r2SCAN meta-GGA run on amorphous phase of In-Ga-Zn-O with 2:1:3 cation stoichiometry, Zn atom (bonded to 4 O; 3.09 Å from the defect) at an O vacancy (charge +2; the missing O was bonded to 2 In and 2 Zn; nearest metals In at 2.3 Å, In at 2.6 Å, Zn at 2.7 Å, Zn at 3.0 Å and Zn at 3.1 Å) (remark: not checked against measurements; a learned potential made the glass; without the cell's charged background, about 0.2 eV higher per unit of positive charge; with the core hole its sign may differ) finished: initial-state zinc 1s core-electron binding energy minus its mean value in the film without defects = 0.46 eV, initial-state ΔBE(Zn 1s) vs. the same atom without the defect = 0.24 eV
PBE0-D4//rev-vdW-DF2 run on solid Ti(C13H21)2H (C13H21 has SMILES Cc1c(C)c(C)[c-](C(C)(C)C)c1C), molecular crystal, P-1, Z = 4 (primitive cell), ordered model of the disordered structure (remark: the same calculation in rev-vdW-DF2 missed its lab check on differences between like compounds) finished: static-lattice sublimation energy = 110.4 kJ/mol, sublimation enthalpy at 298 K from the static energy with a −2RT correction = 105.4 kJ/mol, D4 dispersion contribution to the static sublimation energy = 134.3 kJ/mol
r²SCAN+rVV10 run on bare rutile TiO2(110), ligand transfer O* + COCl2 → O-COCl* + Cl*, which hands Cl to a top Ti atom (originally bonded to 5 O), 1.15 nm² cell (remark: sensitive to the slab's thickness) finished: zero-point energy correction to the activation barrier, relative to the adsorbed state = -0.03 eV, zero-point energy correction to the transition-state energy, relative to the separated reactants = 0.01 eV, zero-point vibrational energy correction to the adsorption energy before reaction = 0.04 eV, zero-point vibrational energy correction to the reaction energy, separated reactants to product = 0.07 eV
r2SCAN meta-GGA run on amorphous In-Ga-Zn oxide (In:Ga:Zn = 2:3:1), O atom (bonded to 2 In and 2 Zn; 3.07 Å from the defect) at interstitial H (charge +1; as a hydroxyl; nearest metals Ga at 2.6 Å, Zn at 2.6 Å, In at 2.7 Å, In at 2.7 Å and In at 2.7 Å) (remark: such values missed their lab check; a learned potential made the glass; the structure isn't a minimum in HSE06; includes a lasting rearrangement of the glass) finished: ¹⁷O quadrupole coupling C_Q (eQV_zz/h) = 3.05 MHz, η (EFG) = 0.88
HSE06 (partly with r²SCAN force constants) + T-matrix and Boltzmann transport run on GaAs, Ir-for-Ga substitution, q = +1, 1 unpaired spin, defect density 1e20 cm⁻³, without phonon-carrier scattering (remark: the same calculation in r2SCAN missed its lab check on dopants that give free carriers; the defect's scattering is probably a little low; leaves out scattering by the defect's spin or reorientation; rough, as its electronic state depends on the k-points) finished: LTC at 300 K with the defect modelled solely by changes in interatomic force constants = 17.6 W m-1 K-1
r²SCAN+rVV10//rev-vdW-DF2 run on dissociation of adsorbed SiH3CH3 into adsorbed CH3 and SiH3 on Si-terminated hexagonal MoSi2(10-11) (remark: not checked against measurements) finished: reaction energy relative to isolated adsorbed species, without coadsorbate interactions = -0.97 eV
B2GP-PLYP-D3(BJ)//ωB97X-D3(BJ) run on gas-phase dissociation Sc(iPr)Cl2 → Sc(iPr)Cl + Cl (remark: not checked against measurements) finished: ΔE_diss(0 K) = 5.40 eV
HSE06 hybrid DFT run on Mg on Ga's site with added H near the interface of Al2O3 on GaN(0001), interface 1 (Al2O3 on Ga-polar GaN(0001)), 3.5 Å into the GaN (remark: one site in one model; its depth differs with its charge) finished: total spin magnetization in charge state 0 = 0.00 Bohr magnetons
r²SCAN+rVV10 run on fluorine-terminated (0001) surface of α-quartz SiO2 (9.7 F atoms per nm²), etch step (*O)2SiF2 + H(g) → (*O)SiHF2 + *O• (H• breaking the Si-O back bond, from the Si side), periodic slab with a lateral area of 1.44 nm² (remark: not checked against measurements) finished: energy change on adsorption of the intact reactant (negative if bound) = -0.06 eV, product energy relative to the separated reactants = 1.79 eV
rev-vdW-DF2 run on the reaction Cu(hfac)(cod)* → Cu(cyclo[CCH2CH2CHCHCH2CH2CH])(hfac)* + H* on Al-terminated θ-CuAl2(001) precovered with 13.7 H per nm², 1.83 nm² cell, cod: 1,5-cyclooctadiene, hfac: hexafluoroacetylacetonate (remark: this method missed its lab check on clean surfaces' barriers; the barrier may be too high, as the path starts above the reactants' lowest state; the surface itself rearranges; the layer rearranges into a higher form than its reference, and a lower one may exist; may include a further rebuilding of the surface; a lower path, on which other bonds change too, may exist; it binds differently on the clean surface) finished: transition-state destabilization relative to the clean surface, both energies referenced to the gas (positive = less stable) = 1.28 eV
RPBE on r²SCAN geometries run on NbSi2 (P6_222), vacancy-mediated migration of Sn, Si-site substitutional–vacancy pair, vacancy also on the Si site (remark: not checked against measurements) finished: binding energy of the solute–vacancy pair (positive values mean binding) = 0.41 eV
rev-vdW-DF2 run on inward N diffusion step at the Ti5Si3(0001) surface terminated by Si and Ti, weakest-bound N_ads of 2 per cell (4.2 atoms nm⁻²), starting in the first 2.15 Å below the surface and ending 2.15–4.3 Å below it, both at minimum-energy sites, coadsorbates staying on the surface (remark: not checked against measurements) finished: overall activation barrier Ea (not ZPE-corrected) = 2.71 eV, zero-point energy correction to the barrier = -0.02 eV, frequency factor at 300 °C = 7.4e+12 s⁻¹
r²SCAN ΔSCF on r²SCAN+rVV10 geometries run on OH-terminated amorphous InGaZnO4 (6.9 OH nm⁻²), surface Ga atom (bonded to 4 O, and to Cl of the adsorbate; 2.3 Å below the adsorbate-free surface's top heavy atom) beside the adsorbed product of the step O-H* + O-ZrCl3* → (O)2ZrCl2* + HCl (earlier: ZrCl4 binds at O-H and loses Cl as HCl), at a coverage of 0.86/nm² (remark: its lab check passed, but had no case like this; one small patch, and a learned potential made the glass; the surface is metastable, as it has a lower form; its calibration, in a metal, may not carry over; the product may have lower forms) finished: binding energy Eb of the gallium 2p3/2 level with respect to the vacuum level of the surface without adsorbates (calibrated to one measured line) = 1122.09 eV
B3LYP-D4/C-PCM run on the fourth transition state in the aqueous cleavage of the Si-Si bond of SiH3-SiH3 (a cluster model of silicon) by F⁻, 1 further explicit water, etchant at 1 mol/L, associative path; at this point: H transfer finished: distance between the central Si and the leaving Si = 4.298 Å, magnitude of the imaginary wavenumber = 898 cm^-1
HSE06 hybrid DFT run on missing O atom near the interface of a SiO2 film on Si(111), 0.6 Å into the amorphous SiO2 from interface 1, site bonded to 2 Si, EF at the VBM of Si, vs. O2 molecules (remark: one site in one model; not checked against measurements) finished: E^f (q = +2) = 6.13 eV, E^f (q = +1) = 5.88 eV, E^f (q = 0) = 5.00 eV
HSE06 on r²SCAN geometries run on a-InZnO (In:Zn = 1:3), Zn atom (bonded to 4 O; 2.89 Å from the defect) at interstitial H (charge -1; as H on metal; nearest metals Zn at 1.7 Å, In at 1.9 Å, Zn at 2.2 Å, In at 2.5 Å and Zn at 2.9 Å) (remark: such values missed their lab check; a learned potential made the glass; usually not the lowest form at this charge; the sign means little, as η is near 1) finished: ⁶⁷Zn NMR quadrupolar coupling parameter C_Q = -16.2 MHz
PBEsol on HSE06 geometries run on bixbyite In2O3, Al-for-In substitution complexed with a N-for-O substitution, charge 0, spin 1/2, on the In site with 6 O at a mean 2.18 Å, about C1 symmetry, nucleus: O with 4 In at 2.16 to 2.24 Å, 2.97 Å from the atom with the most spin finished: ¹⁷O A_iso = -1.54 MHz, anisotropic ¹⁷O hyperfine coupling constant b (A∥ = a + 2b) = -5.29 MHz, ¹⁷O nuclear quadrupole coupling e²Qq/h = 2.11 MHz, net unpaired spin inside the atomic Voronoi polyhedron = 0.029 electrons
r²SCAN+rVV10 run on Si(100)-(2×1), with one OH and one H on each dimer, and every OH on the same side of the row, reaction O-H* + Zr(NMe2)4 → O-Zr(NMe2)3* + HNMe2 (first ligand exchange), 1.18 nm² cell (remark: not checked against measurements; other bonds change too) finished: reaction energy after byproduct desorption, relative to the separated reactants = -1.62 eV, reaction energy ΔEr before product desorption, referenced to the separated reactants = -2.88 eV, desorption energy of the gas-phase product = 1.27 eV
RPBE run on missing O atom near the interface of a GeO2 film on Ge(001), 1.9 Å into the amorphous GeO2 from interface 1, total charge 0, reaction: Ge-Ge + H2O → Ge-OH + H-Ge (remark: one path at one site in one model; may include a change elsewhere in the stack; not checked against measurements) finished: EIS relative to neutral site + H2O(g) = 0.36 eV, ETS relative to neutral site + H2O(g) = 1.93 eV
rev-vdW-DF2//r²SCAN+rVV10 run on CH4 on the (0001) face of β-Si3N4 carrying 6.0 Si–H and 6.0 NH per square nanometre, molecular adsorbate, areal density 0.67 nm⁻² (remark: not checked against measurements) finished: energy of adsorption, negative when adsorption is favorable = -0.15 eV
PBE0-D3(BJ)/SMD//B3LYP-D4 run on the aqueous cleavage of the Si-O bond of Si(OSiH3)2(OH)-OH (a cluster model of SiO2) by OH⁻, 3 further explicit waters, etchant at 1 mol/L, associative path (remark: this method missed its lab check) finished: ΔGRC relative to isolated reactants (T = 25 °C) = -16.4 kJ/mol, relative Gibbs energy of TS1 (Si-O bond forming and H transfer, 25 °C, separated reactants taken as zero) = 48.0 kJ/mol, Gibbs free energy of the intermediate (adduct) relative to the separated reactants at 25 °C = 14.0 kJ/mol, Gibbs energy of the Si–O cleavage/H-transfer transition state TS2 at 25 °C relative to the reactants at infinite separation = 45.5 kJ/mol, G_rel of the product complex (25 °C, reference: infinitely separated reactants) = -12.6 kJ/mol
HSE06 on r²SCAN geometries run on amorphous phase of In-Ga-Zn-O with 10:1:1 cation stoichiometry, O atom (bonded to 4 In; 3.59 Å from the defect) at an O vacancy (charge +2; the missing O was bonded to 2 In and 1 Ga; nearest metals Ga at 1.3 Å, In at 2.4 Å, In at 2.5 Å, Zn at 2.9 Å and In at 3.3 Å) (remark: such values missed their lab check; a learned potential made the glass; includes a lasting rearrangement of the glass; the sign means little, as η is near 1) finished: ¹⁷O quadrupole coupling C_Q (eQV_zz/h) = 1.15 MHz
r²SCAN with half a core hole run on a-GaZnO (Ga:Zn = 1:5), O atom (neighbours Zn at 1.82 Å (which has 3 O), Zn at 2.00 Å (4 O), Zn at 2.06 Å (4 O), Zn at 2.16 Å (4 O); 2.46 Å from the defect) at an O vacancy (charge +2; the missing O was bonded to 4 Zn; nearest metals Zn at 2.1 Å, Zn at 2.3 Å, Zn at 2.3 Å, Zn at 2.4 Å and Zn at 2.9 Å), convolved with a 1 eV broadening function, energies calibrated on the observed peak of ZnO (remark: such values missed their lab check; a learned potential made the glass) finished: O K-edge XANES onset energy at σ = 0.25 Mb = 531.23 eV, normalized first moment of the O K-edge XAS spectrum over 528–548 eV = 538.79 eV, O K-edge XANES peak energy (peak 1 of 4) = 533.4 eV, E_peak (O K-edge XAS, 2nd of 4 peaks) = 537.2 eV, E_peak (O K-edge absorption, peak 3 of 4) = 541.5 eV, position of the 4th of 4 absorption peaks at the O K edge = 545.0 eV
rev-vdW-DF2 run on clean (110) facet of RuAl, ordered monolayer of the carboxylic acid C7H5F9O2 (R-COOH → RCOO* + ½ H2, R = 1H,1H,2H,2H-perfluorohexyl), 2.66 molecules/nm², 1 per cell (remark: this kind of calculation missed its lab check; r2SCAN+rVV10's magnetism here may be an artefact) finished: film thickness from the topmost atom of the uncoated substrate to the topmost atom of the monolayer, ignoring hydrogen = 8.1 Å